crystal; symmetry; case; theory; remark; result
LaPt4CuAlGa; P2/m; -; GGA-PBEsol; -; "density of states within about 0.4 eV of the Fermi energy 0.420 states/eV per atom; formation energy referenced to the R-3m phases of LaPt4CuAl2 and LaPt4CuGa2 -0.766 meV atom⁻¹"
(11-20) Zr3VIn2C2 surface; P3m1; 6.5 Å thick film; HSE06; -; density of states within about 0.2 eV of the Fermi energy 0.450 states/eV per atom
In3N2As; Cm; neutral arsenic vacancy (site 1 of 2), 36-atom supercell; GGA-PBEsol; -; density of states within about 0.4 eV of the Fermi energy 0.139 states/eV per atom
Cs2LiBi; Cmcm; Sn substituting for Bi, 1 in 8; r²SCAN; -; "net spin magnetization integrated over the cell 1 μB; max. atomic spin moment ms 0.243 μB"
(11-20) MoRu7 surface; P-6m2; 4.1 Å thick film; HSE06; -; density of states within about 0.2 eV of the Fermi energy 0.727 states/eV per atom
BaCaLaN2; P2/m; -; vdW-DF2; -; E_f -1.04 eV atom⁻¹
FeCo3Pd2; P3m1; (11-20) surface, 6.5 Å film; HSEsol; -; electron work function 4.31 eV
Y3Si2; P4/mbm; Al substituting for Si, 25% Al; HSE06; -; density of states within about 0.4 eV of the Fermi energy 0.623 states/eV per atom
LuHOSe; P21/m; -; MACE-MPA-0 (machine-learned potential); -; volume 16.0 Å³/atom
ordered Cs0.5Rb0.5SrCl3; Cmmm; -; LDA; doubtful: it includes the strain energy of another functional's geometry; formation energy referenced to the P4/mbm phases of CsSrCl3 and RbSrCl3 1.349 meV atom⁻¹
ordered Ba0.5Sr0.5Al2S2Se2; C222; -; r²SCAN; doubtful; CBM effective mass 0.69 m0
In6GaSn2; C2/m; (001) surface, 10.1 Å film; LDA; doubtful; electron work function 4.04 eV